Calculated properties

| Compound | Space group | Functional | DOS near EF (about ±0.4 eV) [states/eV per atom] |
|---|---|---|---|
| monoclinic V4PdPt | P2/m, No. 10 | optB88-vdW | 1.059 |